Computed values

Task: estimate the G0W0@ωB97X-D3(BJ)//ωB97X-D3(BJ) result for gaseous ZrCp(OH) (name: (cyclopentadienyl)(hydroxo)zirconium) (remark: not checked against measurements).
Answer: IE of occupied level 1, numbered from the top with degenerate levels merged 5.8 eV, IE of occupied level 2, numbered from the top with degenerate levels merged 6.2 eV, IE of occupied level 3, numbered from the top with degenerate levels merged 9.1 eV, IE of occupied level 4, numbered from the top with degenerate levels merged 11.3 eV, IE of occupied level 5, numbered from the top with degenerate levels merged 13.0 eV and IE of occupied level 6, numbered from the top with degenerate levels merged 13.2 eV